crystal  space group  functional  resistivity times mean free path, ρλ (in the basal plane) [10⁻¹⁶ Ω m²]  resistivity times mean free path, ρλ (along c) [10⁻¹⁶ Ω m²]  Poisson's ratio (Hill average)
tetragonal MgScSn2  P4/mmm, No. 123  PBEsol  9.505  12.56  0.365